Computed values

crystal	case	theory	remark	minimum Ir–Ir bond length [Å]	d_max(Ir–Ir) [Å]	d(Ir–Cl_ads) [Å]
clean Ir(111) surface	surface Ir atom (bonded to 9 Ir, and to Cl of the adsorbate; level with the adsorbate-free surface's top heavy atom; one of 6 alike) beside reacted SnCl4 (split into Cl3Sn (on Ir) and Cl (on Ir)), θ = 0.98 nm⁻²	r²SCAN+rVV10	other products may be lower	2.64	2.78	2.50